With rev-vdW-DF2, we obtain for CrPS4 (C2/m) a formation energy of -0.53 eV atom⁻¹.

Calculations on ordered Cd0.5Zn0.5Al1.5Ga0.5O4 (R3m) with MACE-MPA-0 (machine-learned potential) yield a formation energy of -2.46 eV atom⁻¹.

With DFT (r2SCAN), we obtain for Nb6GaGe (Pm-3) a formation energy of -0.29 eV atom⁻¹.

Calculations on a sheet of epsilon-InSe (P-6m2) (1 layer) with MACE-MPA-0+D3(BJ) (machine-learned potential) yield a formation energy of -0.44 eV atom⁻¹.